Calculated properties

DFT-r2SCAN predicts that Ca2IrGa12 [P4/mmm] has a ρλ along the worst axis of 48.0 ×10⁻¹⁶ Ω m².
r2SCAN+U predicts that FeCr₂IrO₈ [Cmmm, No. 65] has a ρλ along the worst axis of 29.5 ×10⁻¹⁶ Ω m² and a spin polarization of the current of -56 %.